DFT results

Formula & Symmetry & Case & Theory & Lattice thermal conductivity within one 100 nm grain (a) [W/(m K)] & Lattice thermal conductivity within one 100 nm grain (b) [W/(m K)] & Lattice thermal conductivity within one 100 nm grain (c) [W/(m K)] \\
\hline
PbSe2O5 & P21/c & at 300 K & r²SCAN & 0.65 & 0.69 & 0.63 \\
strontium fluoride (SrF2) & P-62m & at 300 K & r²SCAN & 1.6 & 1.6 & 2.0 \\
CdZnSe2 & Pmn21 & at 300 K & r2SCAN+rVV10 & 3.2 & 2.4 & 2.5 \\
Rh(SO4)F & P-1 & at 300 K & r²SCAN & 3.8 & 5.1 & 4.1 \\
Sr3PbNiO6 & R-3c & at 600 K & r2SCAN+U & 1.7 & 1.7 & 2.5 \\
nadorite (PbSbO2Cl) & - & at 300 K & r²SCAN & 1.5 & 0.59 & 2.7 \\
Na3Mn2SbO6 & C2/m & at 600 K & r2SCAN+U & 2.6 & 2.5 & 1.9 \\
YSc5N6 (yttrium scandium nitride) & C2/m & at 300 K & r²SCAN & 8.6 & 8.0 & 8.7 \\
Ba3P6O6N8 & P-3 & at 600 K & r²SCAN & 2.5 & 2.5 & 1.2 \\
Pb2HgO2Cl2 & C2/m & at 300 K & r2SCAN+rVV10 & 1.1 & 1.0 & 0.70 \\
BaLa2MnSe5 & I4/mcm & at 600 K & r2SCAN+rVV10 & 0.54 & 0.54 & 0.46 \\
ν-samarium borate & - & at 300 K & r²SCAN & 2.7 & 2.5 & 2.6 \\
CoPdF6 (cobalt palladium fluoride) & R-3 & at 300 K & r2SCAN+U & 6.5 & 6.5 & 9.2 \\
Na2Mg2AsP & P4mm & at 300 K & r²SCAN & 1.8 & 1.8 & 0.92 \\
ordered Mg0.5Hg0.5Se & P1 & at 300 K & r2SCAN+rVV10 & 0.98 & 0.40 & 0.44 \\
Sc2InIrO8 (scandium indium iridium oxide) & Cmmm & at 300 K & r²SCAN & 7.2 & 4.9 & 6.7 \\
Ba2Y3Si2O8F5 & Pba2 & at 600 K & r²SCAN & 1.1 & 1.1 & 0.87 \\
zinc chromate (ZnCrO4) & Cmcm & at 600 K & r²SCAN & 2.8 & 1.9 & 1.8 \\
holmium(III) selenide (Ho2Se3) & Fddd & at 300 K & r2SCAN+rVV10 & 1.7 & 1.6 & 1.6 \\
Ca3Mg2Fe(CO3)6 & P-1 & at 300 K & r2SCAN+U & 3.8 & 3.4 & 3.5 \\
Mg2TaN3 (magnesium tantalum nitride) & C2/c & at 300 K & r²SCAN & 11 & 6.0 & 14 \\
sodium monophosphide (NaP) & P2_12_12_1 & at 300 K & r²SCAN & 1.2 & 0.77 & 0.80 \\
MnV2Se4 (manganese vanadium selenide) & C2/m & at 300 K & r²SCAN & 2.3 & 4.2 & 3.1 \\
In(TeO3)F & P2_1/c & at 300 K & r2SCAN+rVV10 & 1.1 & 3.2 & 2.9 \\